compound  system  functional  remark  result
reaction CH₂CHCH* + O* → CH₂CHC* + OH* on the Rh(111) surface  -  RPBE//rev-vdW-DF2  not checked against measurements  Δ_rE for separately adsorbed species 0.13 eV
reaction Mo(N(CH3)2)3(NH)* → Mo(N(CH3)2)3N* + H* on Mo/N-terminated β-Mo2N(001)  -  RPBE//rev-vdW-DF2  this method puts whole depositions too far uphill  Δ_rE for separately adsorbed species -0.30 eV
amorphous SiO₂ with 4.1 OH/nm²  reaction O-H* + O-Zr(NMe2)3* → (O)2Zr(NMe2)2* + HNMe2 (later ligand exchange; following O-H* + Zr(NMe2)4 → O-Zr(NMe2)3* + HNMe2; the grafted Zr is bonded to one O of the surface), 1.45 nm² cell  HSE06-D3(BJ)//r²SCAN+rVV10  not checked against measurements; one patch of a glass that a learned potential made  overall reaction energy to separated products, best site found -0.19 eV
the reaction Al(Me-amd)(CH3)2* → Al(Me-amd)(CH3)* + CH3* on Ru(0001)  Me-amd: N,N'-dimethylacetamidinate  r²SCAN+rVV10//rev-vdW-DF2  this method puts whole depositions too far uphill; a bond is so stretched that an adsorbate may be little more than its pieces  Δ_rE for separately adsorbed species -0.49 eV
Al(C₂H₅)F₂* → AlF₂* + C₂H₅* on Al-terminated RuAl(100)  -  optB88-vdW//rev-vdW-DF2  this method puts whole depositions too far uphill  Δ_rE for separately adsorbed species 0.72 eV
the reaction SiH2N(C(CH3)(NCH(CH3)2))(CH(CH3)2)* → iPr-amd* + SiH2* on Si-terminated NiSi2(111)  iPr-amd: N,N'-diisopropylacetamidinate  optB88-vdW//rev-vdW-DF2  not checked against measurements  Δ_rE for separately adsorbed species 0.10 eV
dissociation of adsorbed SiF₂N(CH₃)₂ into adsorbed N(CH₃)₂ and SiF₂ on the Si-terminated (112) surface of tetragonal MoSi₂  -  RPBE//rev-vdW-DF2  not checked against measurements  Δ_rE for separately adsorbed species 0.17 eV
reaction CH₃C(CH)(CH₃)NH₂* + O* → CH₃C(C)(CH₃)NH₂* + OH* on the Mo(110) surface  -  rev-vdW-DF2  not checked against measurements  Δ_rE for separately adsorbed species 0.58 eV
clean (111) surface of copper  reaction [C4H10N]* + HfCl4 → Cl* + [C4H10N]HfCl3 at a full inhibitor layer of butylamine (bound by BuNH2 → C4H10N* + ½ H2; 6.1 per nm²), less one molecule per cell,, 1.48 nm² cell  optB88-vdW//r²SCAN+rVV10  not checked against measurements  energy change of reaction from isolated reactants to adsorbed products -1.17 eV; E(separated products) − E(separated reactants) -0.07 eV
SiHF₂* dissociation to SiHF* and F* on C54-phase TiSi₂(131) with mixed Si/Ti termination (indexed with a < b < c)  -  r²SCAN+rVV10//rev-vdW-DF2  not checked against measurements  Δ_rE for separately adsorbed species -0.31 eV
H-transfer step from adsorbed CHCH(CH)O to the Ir(211) surface, CHCH(CH)O* → CHCH(C)O* + H*  -  optB88-vdW//rev-vdW-DF2  not checked against measurements  Δ_rE for separately adsorbed species 0.06 eV
surface reaction CH₃CH(CH₃)NCHCHNH_ads → CH₃CH(CH₃)NCHCHN_ads + H_ads on NiSi(111), Ni/Si termination  -  RPBE//rev-vdW-DF2  not checked against measurements; the surface itself rearranges  Δ_rE for separately adsorbed species -0.04 eV